{"formula": "barium copper antimonide (BaCuSb2)", "sg": "P4/nmm", "xc": "r2SCAN+rVV10", "theoretical E_gap [eV]": 0.00}